PBE run on rhombohedral ferric fluoride, (0001) biaxial strain, ε = -1.5% finished: unit-cell edge length a = 5.338 angstrom, length of lattice vector c = 13.54 angstrom, D_calc = 3.364 g/cm^3, nearest-neighbor distance averaged over all atoms = 1.946 angstrom, minimum first-shell coordination distance d_min of Fe = 1.946 angstrom, maximum first-shell Fe–neighbour separation r_max = 1.946 angstrom [measured: unstrained FeF3 (D0_12, R-3c): density 3.52 g/cm³; unstrained FeF3 (VF3 type, R-3c): a = 5.21, c = 13.32 Å]
r²SCAN run on Ta₄VN₅ in P-6m2, (0001) biaxial strain, ε = -1.6% finished: out-of-plane strain normal to (0001) = 0.571 %
PBEsol run on TiCoSi in P-62m, uniaxial [1-100] strain of -2% finished: D(E) averaged from about 0.2 eV below to about 0.2 eV above E_F = 0.706 states/eV per atom
PBE run on HfTiSi2 in P21/m, -0.8% uniaxial strain along [100] finished: D(E) averaged from about 0.2 eV below to about 0.2 eV above E_F = 0.277 states/eV per atom, strain energy = 0.900 meV atom⁻¹, uniaxial normal stress (compression negative) = -2.200 GPa
PBE run on zinc germanium dinitride (ZnGeN₂) in R-3m finished: direction-averaged hole mass m_h (harmonic mean) = 0.635 m_e
PBEsol run on Ta4Nb4SiCN4 in C222, -4.5% biaxial strain in the (001) plane finished: calculated band gap E_g = 0.00 eV
MACE-MPA-0 (machine-learned potential) run on MoOs₂Al in Fm-3m finished: lowest optical phonon frequency at Γ (imaginary shown as negative) = 59.32 cm⁻¹
SCAN run on PbC in R-3m finished: calculated band gap E_g = 0.00 eV
MACE-MPA-0 (machine-learned potential) run on ordered Cd₀.₇₅Hg₀.₂₅Te in Cm, (100) biaxial strain, ε = +1% finished: strain energy = 1.462 meV atom⁻¹, average of the two in-plane principal stresses (tension taken as positive) = 0.632 GPa
revTPSS run on ZrSSe in P3m1 finished: calculated minimum direct energy gap = 1.282 eV
LDA run on fluorite-type nickel disilicide finished: C44 = 78.73 GPa
MS2 run on SiSn in F-43m finished: direction-averaged hole mass m_h (harmonic mean) = 0.141 m_e
PBEsol run on NaYPd₁₀ in P6/mmm, uniaxial [0001] strain of -0.8% finished: mean transverse normal strain = 0.261 %
PBEsol run on PtNi2 in P-3m1 finished: lowest optical phonon frequency at Γ (imaginary shown as negative) = 96.04 cm⁻¹
MACE-MPA-0 (machine-learned potential) run on elemental ruthenium (Ru) in P6₃/mmc (remark: without LO-TO splitting) finished: highest phonon wavenumber at q = 0 (without LO–TO splitting) = 207 cm⁻¹
SevenNet-l3i5 (machine-learned potential) run on Ba2FeNbO6 in P4/mmm, P4/mmm order with 33% unlike pairs (remark: not the ground state) finished: V/N = 14.0 A^3/atom